Calculations on hydrogen in an interstitial position in CaPo (P63/mmc, #194) with the study of a defect (r2SCAN, against HSE06's band edges) yield a mid-gap defect formation energy in the most favourable chemical-potential limit of 1.87 eV.

Calculations on a (010)-oriented surface of HfSm2N3 (Fddd, #70) with learned potential, on a structure that it relaxed and DFT didn't yield a ΔE_N* (MLFF energy and relaxation, not DFT-relaxed) of 0.20 eV.

With r²SCAN, we obtain for W2TaGe (P4/nmm, #129) a B0 of 226 GPa.

With r²SCAN, we obtain for Au2ZrHf (P4mm, #99) a rigidity modulus of 64 GPa and an E-modulus of 167 GPa.

With HSE, we obtain for Ru2Si3 (Pca21, #29) a calculated minimum direct band gap of 1.08 eV and a bandgap calculated with spin–orbit coupling (SOC) of 1.07 eV. As measured, Ru2Si3 (orthorhombic, Pbcn) has a band gap of 0.7 eV (bulk sample, from intrinsic conduction, high-temperature resistivity) and a band gap of 1.08 eV (single crystal, from intrinsic conduction, high-temperature resistivity).

With HSE, we obtain for Cu3Hg2Be2In2AlTe10 (C2) a calculated minimum direct band gap of 1.50 eV, a bandgap calculated with spin–orbit coupling (SOC) of 1.25 eV, a crystal density of 6.15 g cm⁻³ and an energy relative to the most stable decomposition products of 13 meV per atom.

With r²SCAN, we obtain for a (113)-oriented surface of Zr2Ge3 (Pmmn, #59) a surface energy γ of 1.4 J/m².

Calculations on TaHf4C5 (R-3m, #166) with GGA-PBEsol yield a ΔHf of -0.9 eV per atom.

Calculations on AlY3C3 (Pnma, #62) with r²SCAN yield a net magnetization of 0.0 Bohr magnetons per atom.

With r²SCAN, we obtain for RhBO3 (P21/m, #11) a volume per atom of 10 Å3/atom.

With r²SCAN, we obtain for the (100) surface of LiNi3Sn2 (Pnnm) (no spin) a surface energy γ of 1.0 J/m².

Calculations on AlBe2SbTe2 (Pmmm, #47) with r2SCAN+rVV10 yield a ΔHf of -0.1 eV per atom.